{"formula": "Mg on Ga's site with added H near the interface of Si3N4 on the polar faces of GaN", "case": "5.9 Å inside GaN from interface 1, Si₃N₄/GaN on the (0001) Ga face", "xc": "HSE", "remark": "one site in one model; not checked against measurements", "E_b (>0 bound) vs. interstitial H at 4.9 Å in GaN, E_F = E_VBM(GaN) [eV]": 0.23, "dissociation energy to interstitial H 4.9 Å inside the GaN, Fermi level at the middle of the GaN band gap [eV]": 0.23, "ΔE_b (positive if bound) with respect to H_i 4.9 Å deep in the GaN, E_F = E_CBM(GaN) [eV]": 0.23}